Simulation summary

- cotunnite (PbCl2) [Pnma]: WC directionally averaged hole effective mass (harmonic mean) 1.648 m_e